First-principles data

eta2-CuAl, ε_biax = +3% in the (001) plane, all other strains zero by DFT-PBEsol → N(E) within ~0.2 eV of EF 0.216 states/eV per atom, strain energy 19.84 meV per atom, average in-plane stress (tensile positive) 7.423 GPa
AgCoCu2 in Pmmm, orthorhombic by LAK → N(E) within ~0.2 eV of EF 0.393 states/eV per atom, near-EF spin polarization -30.43 %, highest spin moment of any atom 2.121 μ_B
Ti4Si3Ge in Fmmm, orthorhombic, +2.4% uniaxial strain parallel to [001] by LAK → N(E) within ~0.2 eV of EF 0.546 states/eV per atom
NbHfSe2Te2 in P-6m2, at 3 GPa by PW91 → N(E) within ~0.2 eV of EF 0.732 states/eV per atom
BiO2 in P4_2/mnm, tetragonal, 2 GPa by DFT (LDA) → N(E) within ~0.2 eV of EF 0.365 states/eV per atom
GeSb2Se4 in R-3m, rhombohedral, ε_biax = +1.5% in the (0001) plane, all other strains zero by DFT (r2SCAN) (remark: doubtful) → N(E) within ~0.2 eV of EF 0.332 states/eV per atom
C15 Mn2Zr in Fd-3m, cubic by DFT-PBE → N(E) within ~0.2 eV of EF 1.069 states/eV per atom, near-EF spin polarization 40.95 %, highest spin moment of any atom 0.877 μ_B
VMoS2Te2 in P3m1, trigonal, -0.75% uniaxial strain parallel to [1-100] by PBE+D3(BJ) → N(E) within ~0.2 eV of EF 0.287 states/eV per atom, near-EF spin polarization -54.88 %, highest spin moment of any atom 0.590 μ_B, strain energy 0.502 meV per atom, longitudinal stress in uniaxial tension (+) or compression (−) -1.132 GPa
V2NbTaN4 in Pmm2, orthorhombic by PW91 (remark: doubtful) → N(E) within ~0.2 eV of EF 0.123 states/eV per atom
Mo2NbTaSe8, 2D slab by DFT-PBE → N(E) within ~0.2 eV of EF 0.601 states/eV per atom
Ga2NAs in R3m, rhombohedral, [11-20], [0001] shear strain component = +0.75% by DFT-PBEsol → N(E) within ~0.2 eV of EF 0.142 states/eV per atom, strain energy 0.118 meV per atom, shearing stress (τ) 0.299 GPa
RhAl2 in P4/mmm by PW91 → N(E) within ~0.2 eV of EF 0.423 states/eV per atom, Fermi velocity averaged over the Fermi surface 7.201 10⁵ m/s
LiInO in P4/mmm, tetragonal by DFT-PBEsol → N(E) within ~0.2 eV of EF 0.152 states/eV per atom, Fermi velocity averaged over the Fermi surface 7.792 10⁵ m/s
InBPAs in P3m1, trigonal, -0.8% isotropic strain within the (10-10) plane by RPBE → N(E) within ~0.2 eV of EF 0.047 states/eV per atom
Y2MoN2O2 in P-6m2, at 2.5 GPa by DFT-PBE → N(E) within ~0.2 eV of EF 0.233 states/eV per atom, highest spin moment of any atom 0.770 μ_B
CoPtNi6 in P4/mmm by WC → N(E) within ~0.2 eV of EF 1.482 states/eV per atom, near-EF spin polarization -74.32 %, highest spin moment of any atom 1.837 μ_B